Calculations on Sb substituting for Te (site 2 of 2) in K9Te3H2F [P-3m1] (1 in 6) with WC yield a total magnetic moment per cell of 1 μB and a highest spin magnetic moment among all atomic sites of 0.695 μB.

Calculations on the point defect $\mathrm{Bi_{Se}}$ in Cd$_{2}$SSe [P3m1] (1 in 9) with PBEsol (remark: doubtful) yield a total magnetic moment per cell of 0.986 μB.

Calculations on the neutral point defect $\mathrm{V_{Ge}}$ in GeN$_{2}$Zn [R3m] (under -0.8% of biaxial strain in the (0001) plane (on the ordered crystal's own axes), 28-atom cell) with PBEsol (remark: doubtful: the moment doesn't fit the electron count, so bands are partly filled on this k-mesh) yield a total magnetic moment per cell of 1.778 μB and a highest spin magnetic moment among all atomic sites of 0.383 μB.

Calculations on the neutral point defect $\mathrm{V_{Ga}}$ (site 1 of 2) in AlGaN$_{2}$ [P3m1] (32-atom cell) with PBE (remark: doubtful: the moment doesn't fit the electron count, so bands are partly filled on this k-mesh) yield a total magnetic moment per cell of 1.906 μB and a highest spin magnetic moment among all atomic sites of 0.422 μB.